According to PET-MAD-S 1.6 (machine-learned potential), the (11-20) surface of SrRu2O6 (space group P-31m) (5.2 Å film) has an E$_{surf}$ of 0.84 J/m^2.
At the r2SCAN+rVV10 level, a neutral Mn-on-Cl antisite defect (site 2 of 2) in Na$_2$PbMnCl$_6$ (space group R3) (30-atom supercell) shows a total spin magnetic moment of the cell of 19 μB and a maximum local spin moment of 4.541 μB.
At the MGGAC level, the (110) cubic magnesium germanide surface (9.0 Å slab) shows an ionization potential of 4.20 eV.
At the r2SCAN level, a neutral vacant Al site (site 9 of 9) in InAl$_9$Sb$_{10}$ (space group P1) (40-atom supercell) shows an average outward displacement of the defect's nearest neighbors of -0.246 Å and a maximum atomic displacement in the host lattice of 0.570 Å.
At the r2SCAN level, the (11$\bar{2}$0) BaMgCu$_2$ surface (space group R$\bar{3}$m) (4.5 Å slab) shows an E$_{surf}$ of 0.67 J/m^2.
According to r2SCAN, a Nb atom occupying a vanadium lattice site (12-fold site) in V$_5$Sb$_4$ (space group I4/m) (substituted fraction x = 1/15) has an energy of substitution of -0.22 eV.
At the r2SCAN level, CsF$_2$ (space group I4/mmm) shows a C33 of 95.81 GPa, a C44 of 9.16 GPa, a Poisson's ratio (Voigt–Reuss–Hill average) of 0.243, a polycrystalline longitudinal sound velocity of 3.007 km s⁻¹, a transverse acoustic velocity v$_T$ in polycrystalline form of 1.752 km s⁻¹ and a Debye temperature (elastic) of 209.2 K.
According to r2SCAN, the (101) In$_2$AsSb surface (space group P4/nmm) (8.5 Å slab) has a near-Fermi-level density of states (DOS, window half-width ≈ 0.2 eV) of 0.354 states/eV per atom.
At the HSE06 level, the (110) surface of La8Ag2Al (space group C2/m) (9.8 Å film) shows a theoretical energy band gap of 0.00 eV.
At the optB88-vdW level, the (100) surface of TiIrAu (space group C2/m) (13.1 Å film) shows a near-Fermi-level density of states (DOS, window half-width ≈ 0.2 eV) of 0.889 states/eV per atom.
According to HISS, a (010) film of HfAuN (about 10 Å thick (on the ordered crystal's own axes)) has a near-Fermi-level density of states (DOS, window half-width ≈ 0.2 eV) of 0.261 states/eV per atom.
At the HSE06 level, an Al atom occupying a B lattice site in Sr$_2$Pt$_6$BSb (space group R$\bar{3}$m) (substituted fraction x = 1/4) shows an energy of substitution of 0.74 eV.
At the r2SCAN level, a Ti atom occupying a Hf lattice site in LaHf$_2$Pd$_9$ (space group P4/mmm) (substituted fraction x = 1/4) shows a cell length a of 4.043 Å, a c of 12.11 Å, an average nearest-neighbor distance at the 12-coordinate dopant site of 2.791 Å and an atomic volume change ΔΩ/Ω$_0$ of -0.962 %.
According to HSE06, a neutral vacant I site (site 1 of 2) in NaIn$_2$BiI$_6$ (space group R3) (30-atom supercell) has a theoretical width of the largest electronic gap close to E$_F$ of 1.457 eV, a theoretical HOMO-LUMO gap of 1.457 eV, a total spin magnetic moment of the cell of 1 μB and a maximum local spin moment of 0.489 μB.
According to TM, neutral interstitial Si in SnSi$_{15}$ (space group P3m1) (in the silicon-rich limit, using a cell of 64 atoms) (remark: doubtful: it includes the strain energy of another functional's geometry) has a ΔE$_f$ of 1.50 eV.
According to r2SCAN, the (010) surface of Mg2Y3Au3In (space group Amm2) (13.0 Å film) has a work function φ of 3.46 eV.
At the MACE-MPA-0+D3(BJ) (machine-learned potential) level, Mg2Cd2TeS3 (space group Cm) shows a ΔE$_f$ of -0.92 eV atom⁻¹.
At the LDA level, the (11$\bar{2}$0) Hf$_2$AlC MAX phase surface (space group P6$_3$/mmc) (8.1 Å slab) shows a work function φ of 3.01 eV.
According to r2SCAN, the (10$\bar{1}$0) Co$_5$Al surface (space group P$\bar{6}$2m) (3.7 Å slab) has a near-Fermi-level density of states (DOS, window half-width ≈ 0.2 eV) of 0.804 states/eV per atom, a DOS spin polarization near E$_F$ of -62.54 % and a maximum local spin moment of 1.964 μB.
At the TM level, a Zr atom occupying a Ti lattice site in B19 TiPt (12.5% Zr substitution) shows a near-Fermi-level density of states (DOS, window half-width ≈ 0.4 eV) of 0.953 states/eV per atom.
According to AM05, the (010) Ti$_2$ZnGe$_3$ surface (space group Amm2) (3.7 Å slab) (remark: doubtful: it includes the strain energy of another functional's geometry) has an E$_{surf}$ of 1.89 J/m^2.
According to MS2, CaMgGa2 (space group Fm-3m) has an atomic volume of 21.2 Å³ per atom.
At the PBEsol level, a Zn atom occupying a Sn lattice site in LaIrSn (space group P31m) (substituted fraction x = 1/9) shows a near-Fermi-level density of states (DOS, window half-width ≈ 0.4 eV) of 0.613 states/eV per atom.
At the HSE06 level, Zr$_2$MoSi$_2$ (space group P4/mbm) shows a theoretical energy band gap of 0.00 eV.
According to HSE06, a Na atom occupying a Ba lattice site (site 3 of 3) in hexagonal perovskite Ba$_5$Nb$_4$O$_{15}$ (substituted fraction x = 1/5) (remark: doubtful: it includes the strain energy of another functional's geometry) has an energy of substitution of 5.87 eV.
According to HSE06, BaMnWO6 (space group P312) has a theoretical energy band gap of 3.73 eV.
At the HSE06 level, the (110) surface of MgYHgTl (space group F-43m) (10.2 Å film) (remark: doubtful: it includes the strain energy of another functional's geometry) shows an E$_{surf}$ of 0.77 J/m^2.
At the r2SCAN-L level, Ge substituting for In in CrVO4-type InPO4 (space group Cmcm) (1 in 6) shows a total spin magnetic moment of the cell of 1 μB and a maximum local spin moment of 0.373 μB.
At the HSE06 level, a Cu atom occupying a Sc lattice site (site 2 of 2) in scandium(III) sulfide (Sc$_2$S$_3$) (space group Fddd) (substituted fraction x = 1/16) (remark: doubtful: the moment doesn't fit the electron count, so bands are partly filled on this k-mesh) shows a theoretical width of the largest electronic gap close to E$_F$ of 1.281 eV, a theoretical HOMO-LUMO gap of 0.000 eV, a total spin magnetic moment of the cell of 1 μB and a maximum local spin moment of 0.494 μB. Experimentally, undoped Sc2S3 (Fddd) has a band gap of 2.8 eV.
According to r2SCAN+SOC, Li substituting for Cu in Pt3Cu2 (space group P-3m1) (1 in 14) has a near-Fermi-level density of states (DOS, window half-width ≈ 0.4 eV) of 0.725 states/eV per atom.
At the PBEsol level, the (10$\bar{1}$1) Mn$_2$Bi$_3$ surface (space group R$\bar{3}$c) (8.5 Å slab) shows an E$_{surf}$ of 0.83 J/m^2.
At the rev-vdW-DF2 level, As$_2$S$_2$O (space group C2) shows a ΔE$_f$ of -0.48 eV atom⁻¹.